Simulation summary

1. pristine Si(001)(2×1), gain peak (mostly the antisymmetric Ge-H stretch of GeH3 bonded to Si) in the infrared difference spectrum (after less before, reacting groups only, field normal to the surface, 20 cm-1 line width) of the step GeH4(g) → GeH3* + H* (at the two atoms of one dimer (bare Si and bare Si)), 2.4 nm² cell: r²SCAN+rVV10 (remark: not checked against measurements; this method's intensities are noisy on Si and Ge, and weak ones by twofold or more; the product may have lower forms) ΔI_IR gained per cell (equal-height single line) 20 km/mol